Calculated properties

formula & space group & case & method & remark & result & experiment \\
\hline
HfWFe$_{2}$ (110) surface & P4/mmm, tetragonal & 6.4 Å film & DFT (PBEsol) & - & near-Fermi-level density of states (DOS, window half-width ≈ 0.2 eV) 0.757 states/eV per atom; spin polarization near the Fermi level -0.02 %; largest local magnetic moment (spin contribution) 1.035 Bohr magnetons & - \\
hcp Rh & P63/mmc & - & rSCAN & - & near-Fermi-level density of states (DOS, window half-width ≈ 0.2 eV) 1.593 states/eV per atom & - \\
PtNiSi$_{2}$ (010) surface & Pmc2$_{1}$, orthorhombic & 5.7 Å film & DFT-LDA & - & near-Fermi-level density of states (DOS, window half-width ≈ 0.2 eV) 0.584 states/eV per atom & - \\
Heusler-type trimanganese silicide (110) surface & - & 7.9 Å film & DFT (PBEsol) & doubtful & near-Fermi-level density of states (DOS, window half-width ≈ 0.2 eV) 1.128 states/eV per atom; largest local magnetic moment (spin contribution) 1.867 Bohr magnetons & - \\
VW2Si6 & C2/m & (010) surface, 4.5 Å film & r2SCAN+SOC & - & near-Fermi-level density of states (DOS, window half-width ≈ 0.2 eV) 0.593 states/eV per atom & - \\
VCo$_{2}$NiSi$_{2}$ (010) surface & P2$_{1}$/m, monoclinic & 7.1 Å film & DFT (PBE) & - & near-Fermi-level density of states (DOS, window half-width ≈ 0.2 eV) 0.806 states/eV per atom & - \\
r-TiAl$_{2}$ (001) surface & - & 6.0 Å film & DFT (PBEsol) & - & near-Fermi-level density of states (DOS, window half-width ≈ 0.2 eV) 0.431 states/eV per atom & - \\
ferric oxide & R$\bar{3}$c, rhombohedral & - & DFT (PBE) & - & near-Fermi-level density of states (DOS, window half-width ≈ 0.2 eV) 0.760 states/eV per atom; spin polarization near the Fermi level -99.73 %; largest local magnetic moment (spin contribution) 0.934 Bohr magnetons & Fe2O3 (α, corundum, R-3c): ordered moment = 5 μB (for Fe) \\
lanthanum & - & slab model of the (10$\bar{1}$0) surface, about 10 Å thick & DFT (PBEsol) & - & near-Fermi-level density of states (DOS, window half-width ≈ 0.2 eV) 1.853 states/eV per atom & - \\
NbRh (110) surface & P4/mmm, tetragonal & 4.0 Å film & r2SCAN meta-GGA & - & near-Fermi-level density of states (DOS, window half-width ≈ 0.2 eV) 1.147 states/eV per atom & - \\
HfVO4 & Cmmm & - & DFT (PBEsol) & - & near-Fermi-level density of states (DOS, window half-width ≈ 0.2 eV) 0.583 states/eV per atom; spin polarization near the Fermi level 99.99 %; largest local magnetic moment (spin contribution) 1.017 Bohr magnetons & - \\
SnSi2 & I41/amd & (110) surface, 7.0 Å film & DFT-LDA & - & near-Fermi-level density of states (DOS, window half-width ≈ 0.2 eV) 0.414 states/eV per atom & - \\
CoNiSi2 & Pmn21 & - & r2SCAN meta-GGA & - & near-Fermi-level density of states (DOS, window half-width ≈ 0.2 eV) 0.315 states/eV per atom & - \\
ordered RuGe$_{0.5}$Si$_{0.5}$ & Pmn2$_{1}$, orthorhombic & - & DFT (PBE) & - & near-Fermi-level density of states (DOS, window half-width ≈ 0.2 eV) 0.696 states/eV per atom & - \\
MoRu & Pm-3m & (110) surface, 6.6 Å film & DFT (PBEsol) & - & near-Fermi-level density of states (DOS, window half-width ≈ 0.2 eV) 1.569 states/eV per atom; spin polarization near the Fermi level 11.37 %; largest local magnetic moment (spin contribution) 0.226 Bohr magnetons & - \\
β-tin-type InSb & I-4m2 & - & PW91 & - & near-Fermi-level density of states (DOS, window half-width ≈ 0.2 eV) 0.433 states/eV per atom; avg. Fermi velocity v$_{F}$ 11.48 10⁵ m/s & - \\
hexagonal diamond tin & - & - & DFT-LDA & doubtful & near-Fermi-level density of states (DOS, window half-width ≈ 0.2 eV) 0.071 states/eV per atom & - \\
ZrHfN2 & P4/mmm & (110) surface, 4.5 Å film & DFT (PBE) & - & near-Fermi-level density of states (DOS, window half-width ≈ 0.2 eV) 0.472 states/eV per atom & - \\
Pt$_{3}$Se$_{4}$Te$_{2}$ & C2/m, monoclinic & - & DFT (PBEsol) & doubtful: it relaxed to a cell whose proportions differ from the given one's by over 8% & near-Fermi-level density of states (DOS, window half-width ≈ 0.2 eV) 0.320 states/eV per atom & - \\
IrPtGe2 & Pmc21 & (010) surface, 18.8 Å film & DFT (PBE) & - & near-Fermi-level density of states (DOS, window half-width ≈ 0.2 eV) 0.201 states/eV per atom & - \\
LaMn$_{2}$Si$_{2}$ (101) surface & I4/mmm, tetragonal & 3.7 Å film & BLYP & - & near-Fermi-level density of states (DOS, window half-width ≈ 0.2 eV) 0.897 states/eV per atom; spin polarization near the Fermi level -0.87 %; largest local magnetic moment (spin contribution) 2.836 Bohr magnetons & - \\
Ba$_{2}$P (10$\bar{1}$1) surface & R$\bar{3}$m, rhombohedral & 15.6 Å film & WC & - & near-Fermi-level density of states (DOS, window half-width ≈ 0.2 eV) 0.502 states/eV per atom & - \\
C54 titanium disilicide (001) surface & Fddd, orthorhombic & 4.3 Å film & DFT (PBEsol) & - & near-Fermi-level density of states (DOS, window half-width ≈ 0.2 eV) 0.773 states/eV per atom & - \\
chromium tetraboride & Immm, orthorhombic & - & r2SCAN meta-GGA & - & near-Fermi-level density of states (DOS, window half-width ≈ 0.2 eV) 0.089 states/eV per atom & - \\
WP2 & C2/m & (100) surface, 14.8 Å film & DFT (PBEsol) & - & near-Fermi-level density of states (DOS, window half-width ≈ 0.2 eV) 0.413 states/eV per atom & - \\
TaNbCN & P3m1, trigonal & - & DFT (PBEsol) & - & near-Fermi-level density of states (DOS, window half-width ≈ 0.2 eV) 0.397 states/eV per atom; avg. Fermi velocity v$_{F}$ 4.625 10⁵ m/s; isotropic shear modulus μ (Hill approximation) 173.4 GPa; VRH Young's modulus 444.0 GPa; elastic modulus C$_{11}$ 611.1 GPa; elastic modulus C$_{12}$ 207.6 GPa & - \\
RuRh (100) surface & C2, monoclinic & 5.7 Å film & r2SCAN meta-GGA & - & near-Fermi-level density of states (DOS, window half-width ≈ 0.2 eV) 1.239 states/eV per atom & - \\
L21 ZrCu$_{2}$Al (110) surface & - & 4.4 Å film & DFT-LDA & - & near-Fermi-level density of states (DOS, window half-width ≈ 0.2 eV) 0.761 states/eV per atom & - \\
Fe3Ni2 & C2/m & (100) surface, 17.0 Å film & DFT (PBEsol) & - & near-Fermi-level density of states (DOS, window half-width ≈ 0.2 eV) 1.096 states/eV per atom; spin polarization near the Fermi level -50.76 %; largest local magnetic moment (spin contribution) 2.617 Bohr magnetons & - \\
TiSi & Cmmm & (010) surface, 16.4 Å film & DFT (PBE) & - & near-Fermi-level density of states (DOS, window half-width ≈ 0.2 eV) 0.647 states/eV per atom & - \\
TiSTe & P3m1 & sheet, 3 layers & DFT-LDA & - & near-Fermi-level density of states (DOS, window half-width ≈ 0.2 eV) 0.450 states/eV per atom & - \\
Zr3Al & - & (0001) film, about 10 Å thick, with Hf for the outermost Zr & r2SCAN meta-GGA & - & near-Fermi-level density of states (DOS, window half-width ≈ 0.2 eV) 1.321 states/eV per atom & - \\